## bcc Fe (space group #229), substitutional scandium impurity
DFT-PBEsol results
local magnetic moment on the solute atom: -0.2 Bohr magnetons
total magnetization change on defect formation: -4.1 Bohr magnetons